| crystal | space group | system | method | result |
|---|---|---|---|---|
| hexagonal TaIrGe | P$\bar{6}$m2 | - | r²SCAN | mean atomic volume 15.3 Å³ per atom |
| orthorhombic NbGa | Cmcm | -1.5% biaxial strain in the (010) plane | PBEsol | mean atomic volume 15.9 Å³ per atom |
| hexagonal LaCu$_{2}$Sn$_{3}$ | P6/mmm | - | r²SCAN | mean atomic volume 22.6 Å³ per atom |
| trigonal TaNb$_{2}$S$_{2}$Se$_{4}$ | P3m1 | - | r2SCAN+rVV10 | formation energy -1.05 eV/atom |